formula, symmetry, theory, remark, energy of mixing from SrSnAs and SrSnP in the Cmcm structure [meV/atom]
monoclinic Sr₂Sn₂AsP, Pm, vdW-DF2, doubtful, 7.287